Computed values

1. TiSrCsI6 in P1: r2SCAN+U+rVV10 magnetic moment per atom 0.11 Bohr magnetons per atom
2. W2CuEuO8 in P-1: r2SCAN+U magnetic moment per atom 0.50 Bohr magnetons per atom
3. Gd3AsS2 in P-3m1: r2SCAN magnetic moment per atom 0.00 Bohr magnetons per atom
4. Pu2O9P2 in C222_1: r2SCAN+U magnetic moment per atom 0.62 Bohr magnetons per atom
5. In5Cr2Ti4 in P2/m: r2SCAN magnetic moment per atom 0.00 Bohr magnetons per atom
6. CrCe3Rb4S8 in R-3m: r2SCAN+rVV10 magnetic moment per atom 0.38 Bohr magnetons per atom
7. Pu2CdK3O9 in P-3m1: r2SCAN magnetic moment per atom 0.07 Bohr magnetons per atom
8. Mn2AtBr3 in P-3m1: r2SCAN+U+rVV10 magnetic moment per atom 0.00 Bohr magnetons per atom
9. GaRhCrTi in F-43m: r2SCAN magnetic moment per atom 0.95 Bohr magnetons per atom
10. RuCdPb2O6 in P2_1/c: r2SCAN magnetic moment per atom 0.20 Bohr magnetons per atom
11. Ni21Mg2B6 in Fm-3m: r2SCAN magnetic moment per atom 0.00 Bohr magnetons per atom
12. VSnF4 in Cmmm: r2SCAN+U magnetic moment per atom 0.50 Bohr magnetons per atom
13. Zn4Co2Y3 in C2/m: r2SCAN magnetic moment per atom 0.00 Bohr magnetons per atom
14. MnSrO3 in P6_3mc: r2SCAN+U magnetic moment per atom 0.00 Bohr magnetons per atom
15. U2CeNa3Se6 in C2/m: r2SCAN+rVV10 magnetic moment per atom 0.58 Bohr magnetons per atom
16. ULa2Tl3S6 in C2/m: r2SCAN+rVV10 magnetic moment per atom 0.00 Bohr magnetons per atom